Calculated properties

Al4V4Nb3Ta (space group Pmm2), +1% biaxial strain in (001), no Poisson relaxation | r2SCAN+SOC | average DOS within approximately ±0.4 eV of the Fermi level 0.828 states/eV per atom | E(ε) − E(0) 3.757 meV atom⁻¹ | direction-averaged in-plane stress σ_ip (positive for tension) 3.864 GPa
In5AlAs6 (space group P-31m) | DFT-HSE06 | average DOS within approximately ±0.4 eV of the Fermi level 0.330 states/eV per atom | highest zone-center phonon frequency of the computed cell 207.0 cm^-1 | energy of mixing ΔE_mix (reference states: AlAs and InAs, both in space group P63/mmc) 25.73 meV atom⁻¹
Cr8Ta3Hf (space group P-4m2) | DFT-PBEsol | average DOS within approximately ±0.4 eV of the Fermi level 0.902 states/eV per atom | arithmetic mean of the Voigt and Reuss shear moduli 88.42 GPa | Hill-averaged Young's modulus 237.0 GPa | elastic stiffness coefficient c11 367.7 GPa | elastic stiffness coefficient c12 180.5 GPa | elastic stiffness coefficient c13 193.7 GPa
V6Mo3ZnSn2 (space group Immm) | DFT-PBEsol | average DOS within approximately ±0.4 eV of the Fermi level 1.084 states/eV per atom | degree of spin polarisation around E_F 18.08 % | arithmetic mean of the Voigt and Reuss shear moduli 44.23 GPa | Hill-averaged Young's modulus 123.0 GPa | largest on-site spin moment 0.647 μB | Poisson's ratio (Voigt–Reuss–Hill average) 0.391
Nb4Si3GeS4 (space group I-42m) | SCAN | average DOS within approximately ±0.4 eV of the Fermi level 0.432 states/eV per atom
BaSrAg2Ga6 (space group Amm2) | DFT-r2SCAN | average DOS within approximately ±0.4 eV of the Fermi level 0.360 states/eV per atom | highest zone-center phonon frequency of the computed cell 203.9 cm^-1 | energy of mixing ΔE_mix (reference states: BaAgGa3 and SrAgGa3, both in space group I4mm) 0.672 meV atom⁻¹
Mo4W2C5Si (space group P3m1) | DFT-r2SCAN | average DOS within approximately ±0.4 eV of the Fermi level 0.321 states/eV per atom
SrCaNi2Ag2Si4 (space group C222) | HISS | average DOS within approximately ±0.4 eV of the Fermi level 0.358 states/eV per atom | arithmetic mean of the Voigt and Reuss shear moduli 49.35 GPa | Hill-averaged Young's modulus 126.7 GPa | highest zone-center phonon frequency of the computed cell 372.0 cm^-1 | Poisson's ratio (Voigt–Reuss–Hill average) 0.284 | polycrystalline longitudinal elastic wave velocity v_l 5.492 km/s
InRu2Hf (space group Immm) | DFT-PBEsol | average DOS within approximately ±0.4 eV of the Fermi level 0.956 states/eV per atom
Sn3La6O2 (space group I4/mmm) | r2SCAN+rVV10 | average DOS within approximately ±0.4 eV of the Fermi level 0.488 states/eV per atom
RbFrSe2S2 (space group C2/m) | AM05+SOC | average DOS within approximately ±0.4 eV of the Fermi level 0.462 states/eV per atom
Sr4IrAu (space group P4/mmm) | r2SCAN+SOC | average DOS within approximately ±0.4 eV of the Fermi level 0.341 states/eV per atom